Computed values

According to PET-OMat-S (machine-learned potential), rhombohedral lutetium molybdenum sulfide LuMo6S8 (space group R-3) (under biaxial strain of +1.2% in the (0001) plane) has a strain energy of 2.052 meV per atom and an average in-plane stress (tensile positive) of 1.537 GPa. At the MEAM (force field) level, A15 V3Pt (space group Pm-3n) (+2% uniaxial strain along [001]) shows a strain energy of 3.474 meV per atom and a uniaxial stress (tension positive) of 3.935 GPa. At the PET-OMat-S (machine-learned potential) level, Ta2NbWO8 (space group C2/m) (-1.2% biaxial strain in the (001) plane) shows a strain energy of 1.790 meV per atom and an average in-plane stress (tensile positive) of -1.928 GPa. At the EAM (force field) level, A15 Zr3Au (space group Pm-3n) (under biaxial strain of +2% in the (110) plane, other dimensions fixed) shows a strain energy of 11.95 meV per atom and an average in-plane stress (tensile positive) of 4.011 GPa. At the DFT-LDA level, tetragonal rubidium zinc arsenide RbZn4As3 (space group P4/mmm) (under biaxial strain of -1.5% in the (001) plane) shows a strain energy of 3.230 meV per atom and an average in-plane stress (tensile positive) of -1.439 GPa. According to MACE-MPA-0+D3(BJ) (machine-learned potential), hexagonal cadmium sulfide (space group P63/mmc) (ε_[11-20] = -1%, uniaxial) has a strain energy of 0.422 meV per atom and a uniaxial stress (tension positive) of -0.670 GPa. According to GGA-PBEsol, tetragonal niobium chromium nitride NbCrN2 (space group P4/mmm) (+3% strain along [100], no Poisson relaxation) (remark: doubtful) has a strain energy of 12.59 meV per atom. At the SevenNet-l3i5 (machine-learned potential) level, rhombohedral perovskite cesium germanium chloride (ε_[1-100] = +0.75%, uniaxial) shows a strain energy of 0.083 meV per atom and a uniaxial stress (tension positive) of 0.104 GPa. At the MACE-MPA-0 (machine-learned potential) level, orthorhombic WMo2 intermetallic (space group Fmmm) (ε_[010] = +1%, uniaxial) shows a strain energy of 1.530 meV per atom and a uniaxial stress (tension positive) of 3.090 GPa. At the DFT-LDA level, monoclinic hafnium trisulfide (space group P21/m) (under biaxial strain of +4.5% in the (001) plane, other dimensions fixed) shows a strain energy of 36.63 meV per atom and an average in-plane stress (tensile positive) of 6.450 GPa. At the PET-OMat-S (machine-learned potential) level, monoclinic titanium tungsten oxide TiWO5 (space group Pm) (under biaxial strain of +2% in the (001) plane) shows a strain energy of 14.18 meV per atom and an average in-plane stress (tensile positive) of 8.915 GPa. According to PET-MAD-S 1.6 (machine-learned potential), a 2D sheet of ordered Hf0.5Zr0.5Se5 (-0.5% in-plane biaxial strain) has a strain energy of 0.388 meV per atom and an average in-plane stress σ2D (+ tensile, − compressive) of -0.324 N/m. According to GGA-PBE, zinc-blende gallium arsenide (+4.5% strain along [110], no Poisson relaxation) has a strain energy of 15.75 meV per atom and a uniaxial stress (tension positive) of 4.674 GPa. According to PET-OMat-S (machine-learned potential), trigonal Ga3Al3N3As2P (space group P31m) (under biaxial strain of -3.6% in the (0001) plane, other dimensions fixed) has a strain energy of 27.09 meV per atom and an average in-plane stress (tensile positive) of -7.688 GPa. At the rSCAN level, tetragonal barium scandium tantalum oxide Ba2ScTaO6 (space group P4/mmm) (ε_[100] = +0.5%, uniaxial) shows a strain energy of 0.255 meV per atom and a uniaxial stress (tension positive) of 1.417 GPa. At the PET-MAD-S 1.6 (machine-learned potential) level, thiogallate-type cadmium thioaluminate (under biaxial strain of -1.2% in the (110) plane) shows a strain energy of 1.693 meV per atom and an average in-plane stress (tensile positive) of -1.032 GPa.